With transition-state theory on HSE06-D3(BJ)//r²SCAN+rVV10, we obtain for the reaction O-H* + Mo(NtBu)2(NMe2)2 → O-Mo(NtBu)(NHtBu)(NMe2)2* (Mo(NtBu)2(NMe2)2 = bis(tert-butylimido)bis(dimethylamido)molybdenum) on amorphous SiO2 with 4.1×10¹⁴ OH/cm² (at a gas pressure of 10 Pa, in a 1.45 nm² simulation cell) (remark: r2SCAN+rVV10 missed its lab check on sticking probabilities; a lower path may exist; one patch of a glass that a learned potential made; the adsorbed and transition states count from slightly different forms of the surface; the product can fall back, so it assumes a further step that takes 1 s; the reference surface relaxed to a lower form; the slab has a lower form; with estimated vibrations) a log10 of net reaction events per site per second at 150 °C, disregarding competing reactions of -2.0, a log10 of net reaction events per site per second at 250 °C, disregarding competing reactions of -5.7, a log10 of net reaction events per site per second at 350 °C, disregarding competing reactions of -8.1 and a log10 of net reaction events per site per second at 450 °C, disregarding competing reactions of -9.9.